Simulation summary

A surface Mo atom (bonded to 10 Mo, and to Cl of the adsorbate; level with the adsorbate-free surface's top heavy atom; one of 2 alike) beside intact adsorbed AlCl3 on bare Mo(110) surface (adsorbed at an areal density of 0.89/nm²) was studied in r2SCAN on r2SCAN+rVV10 geometries (remark: at best metastable, as a reacted form is lower), where its net Bader charge of the molybdenum atom in the ground state equals 0.15 e, its net Bader charge of the core-ionized molybdenum atom, core-hole charge included equals -0.28 e and its CLS_max − CLS_min for Mo 3d5/2 over like atoms (initial state) equals 0.07 eV.